Simulation summary

compound; system; method; remark; energy relative to the preferred form with site symmetry mmm [eV]; mean nearest-neighbor distance of Ce [Å]; shortest nearest-neighbor distance of Ce [Å]; longest nearest-neighbor distance of Ce [Å]; displacement of Ce from the lattice site [Å]
rutile GeO2 (P42/mnm) with Ce on 4.17% of the Ge sites (1.5×10²¹ cm⁻³); periodic array of neutral dopants, at the undoped r2SCAN lattice, a competing form, site symmetry mm2; r2SCAN; not checked against measurements; 0.000; 2.140; 2.104; 2.187; 0.19